First-principles data

When W2GaC in P63/mmc is calculated with r2SCAN meta-GGA, the theoretical density is 14.09 g/cm3, the average nearest-neighbour interatomic distance is 2.275 angstrom, the lattice parameter a is 3.060 angstrom, the lattice parameter c is 13.07 angstrom and the mean distance between the tungsten site and the 3 closest atoms is 2.118 angstrom.